Computed values

With DFT (PBEsol), we obtain for TaCo₂Al [Fm3̄m, cubic] (+2% biaxial strain in the (110) plane) a calculated density of 10.35 g cm⁻³, a mean distance to the closest neighbouring atom of 2.538 Å, a d_min(Co–first shell) of 2.536 Å, a distance from cobalt to the furthest atom in its first coordination sphere of 2.606 Å and an ε⊥ (normal to the (110) plane) of -1.489 %.
With PET-MAD-S 1.6 (machine-learned potential), we obtain for LaRuIrAsP [C222, orthorhombic] a compression modulus of 113 GPa.
Calculations on Ca3RuFe2O9 [P4/mmm] with HSE06 hybrid DFT yield a highest spin moment of any atom of 3.773 μ_B.
Calculations on CSe₂ (carbon diselenide) [P4₂/mnm, tetragonal] (at 6 GPa) with rVV10 yield a lowest zone-center optical phonon frequency (negative if imaginary) of 62.13 1/cm.